Task: estimate the PBEsol result for P on Mo's site at the 1/2⟨111⟩ 71° mixed dislocation in Mo (space group Im-3m) (Burgers vector 1/2⟨111⟩, line along ⟨111⟩, glide plane (110), one defect per 8.1 Å of line) (remark: the same calculation in r2SCAN missed its lab check in other metals).
Answer: binding energy to the dislocation (positive = attractive) 1.64 eV